Simulation summary

Within HISS, near-interfacial V_In defect containing 2 added H atoms, a-HfO2 on a-In2O3 (3.0 angstroms inside the In2O3 (amorphous) from interface 1) (remark: one site in one model; the glass itself may hold the carrier; includes a wider rearrangement of the stack; the same calculation in HSE06 missed its lab check) is found to have a transition level above valence band of amorphous In2O3 (+1/-1) of 2.41 eV.